First-principles data

PBE0-D3(BJ) on r2SCAN+rVV10 geometries run on amorphous SiOₓ with x = 1.75 (modelled as Si40O70), one H2O molecule, at one cell's bottleneck, in a ring of 11 Si and 9 O atoms, centred 2.03 Å from the nearest atom of the undisturbed glass, closest contact H to O 1.68 Å (remark: not checked against measurements; the glass is a bond-switching model) finished: E_a for permeation (highest transition state on the easiest route through the glass vs. the free gas) = 0.38 eV, E_a for diffusion (highest transition state on the easiest route through the glass vs. the most stable site) = 0.80 eV
PBE0-D3(BJ) on r2SCAN+rVV10 geometries run on low-density non-crystalline SiO2, one Ar atom, bottleneck of one cell, ring = 10 Si + 10 O, d(bottleneck center–nearest atom) = 2.87 Å in the unperturbed host, guest–host d_min = 2.97 Å for Ar···O (remark: not checked against measurements; the glass is a bond-switching model; the top is approximate, as no saddle converged) finished: E_a for permeation (highest transition state on the easiest route through the glass vs. the free gas) = -0.04 eV, E_a for diffusion (highest transition state on the easiest route through the glass vs. the most stable site) = 0.19 eV
rev-vdW-DF2 on r2SCAN+rVV10 geometries run on P-doped silica glass (PSG, atomic P/Si = 1/8, Si32P4O74 supercell), one NO molecule, closest guest–host pair N···O at 2.53 Å, in one cell's bottleneck, bounded by a ring of 9 Si, 1 P and 10 O and centred 1.48 Å from the nearest atom of the glass without the guest (remark: not checked against measurements; the glass is a bond-switching model; the search can miss sites where the gas takes an electron or reacts) finished: E_a for permeation (highest transition state on the easiest route through the glass vs. the free gas) = 0.76 eV, E_a for diffusion (highest transition state on the easiest route through the glass vs. the most stable site) = 1.13 eV
r2SCAN+rVV10 run on amorphous SiOC (9 at.% C, no H, modeled as Si42C10O64), one He atom, closest guest–host pair He···O at 2.38 Å, in one cell's bottleneck, bounded by a ring of 10 Si, 1 C and 9 O and centred 2.34 Å from the nearest atom of the glass without the guest (remark: not checked against measurements; the glass is a bond-switching model) finished: E_a for permeation (highest transition state on the easiest route through the glass vs. the free gas) = 0.12 eV, E_a for diffusion (highest transition state on the easiest route through the glass vs. the most stable site) = 0.16 eV, ΔE_ZPE for the barrier to permeation = 0.03 eV
rev-vdW-DF2 on r2SCAN+rVV10 geometries run on hydrogenated amorphous silicon carbon nitride (SiCN:H) with 39 at.% H (model composition Si36N22C28H54), one N2 molecule, diffusion bottleneck in a single cell, its center 2.04 Å from the closest atom of the guest-free glass, closest contact d(N–H) = 2.09 Å (remark: not checked against measurements; the glass is a bond-switching model; the top is approximate, as no saddle converged) finished: E_a for permeation (highest transition state on the easiest route through the glass vs. the free gas) = 0.53 eV, E_a for diffusion (highest transition state on the easiest route through the glass vs. the most stable site) = 0.60 eV
rev-vdW-DF2 on r2SCAN+rVV10 geometries run on organosilicate glass (SiCOH) with two methyl groups to three Si (modelled as Si27C18O45H54), one triplet O2 molecule, at one cell's bottleneck, centred 1.81 Å from the nearest atom of the undisturbed glass, closest contact O to H 2.43 Å (remark: not checked against measurements; the glass is a bond-switching model; the search can miss sites where the gas takes an electron or reacts; what the saddle joins is unconfirmed; the top is approximate, as no saddle converged) finished: E_a for permeation (highest transition state on the easiest route through the glass vs. the free gas) = 0.24 eV, E_a for diffusion (highest transition state on the easiest route through the glass vs. the most stable site) = 0.48 eV
rev-vdW-DF2 on r2SCAN+rVV10 geometries run on a-C:H with a hydrogen content of 36 at.% (simulation cell C96H54), one Kr atom (remark: not checked against measurements; the glass is a bond-switching model) finished: median permeation barrier over 5 cells (highest point on the lowest-barrier path through the glass, relative to the free gas) = 2.93 eV, median of E_TS − E_min for diffusion over 5 cells (TS: highest point of the easiest path through the glass, min: lowest-energy site) = 2.79 eV
rev-vdW-DF2 on r2SCAN+rVV10 geometries run on a-SiN:H ([H] = 20 at.%, cell composition Si44N62H26), one H2O molecule (remark: not checked against measurements; the glass is a bond-switching model; for the intact gas, which may also react with the glass; may be too low, as a cell with no path isn't counted; in some cells the gas reacts beyond the saddle) finished: median permeation barrier over 4 cells (highest point on the lowest-barrier path through the glass, relative to the free gas) = 1.38 eV, median of E_TS − E_min for diffusion over 4 cells (TS: highest point of the easiest path through the glass, min: lowest-energy site) = 2.02 eV